the CrB-type VB (100) surface (7.5 Å film) was studied in DFT-PBEsol, where its surface energy per unit area equals 4.83 J/m².

A neutral In-on-Sb antisite (site 3 of 6) in InAl2Sb3 (space group Pm) (48-atom cell, from the pure elements) was studied in DFT-r2SCAN (remark: doubtful), where its energy of formation equals 2.32 eV.

Cu2BiO4 (space group C2/c) was studied in rev-vdW-DF2, where its electronic density of states near the Fermi level (within about 0.4 eV) equals 0.453 states/eV per atom, its electron spin polarization in an energy window around E_F equals 9.63 % and its highest spin moment of any atom equals 0.107 Bohr magnetons.

LaPtPdIn (space group P-6m2) was studied in r2SCAN+rVV10, where its electronic density of states near the Fermi level (within about 0.4 eV) equals 0.458 states/eV per atom.

A neutral Cs-on-Rb antisite in CsRbTe3 (space group Cc) (30-atom cell, from the pure elements) was studied in DFT-r2SCAN (remark: doubtful: it includes the strain energy of another functional's geometry), where its energy of formation equals -0.01 eV.

Within vdW-DF3-opt1, the Ni3In2 (10-11) surface (space group P63/mmc) (8.5 Å film) (remark: doubtful: it includes the strain energy of another functional's geometry) is found to have a surface energy per unit area of 1.43 J/m².

Within r2SCAN+rVV10, the (10-10) surface of Zr2Co3Al (space group P63/mmc) (8.7 Å film) is found to have an electronic density of states near the Fermi level (within about 0.2 eV) of 1.004 states/eV per atom.

Within DFT-HSE06, the ordered In0.8Al0.2N (010) surface (space group Cm) (6.9 Å film) is found to have an electron affinity (EA) of 4.22 eV.

Within r2SCAN+SOC, LuIrAl (space group P-62m) is found to have an electronic density of states near the Fermi level (within about 0.4 eV) of 0.575 states/eV per atom.

Within DFT-PBEsol, HfTi4N4 (space group I4/m) is found to have a V/N of 10.7 Å³/atom.

Within PET-MAD-S 1.6 (machine-learned potential), a Ti-for-Zr substitution in ZrNbSi2As2 (space group P4mm) (1 in 4) is found to have an energy of substitution of 0.52 eV.

Within DFT-r2SCAN, a neutral interstitial C atom in Ga3Se4 (space group P-43m) (28-atom cell) is found to have an electronic density of states near the Fermi level (within about 0.4 eV) of 0.257 states/eV per atom.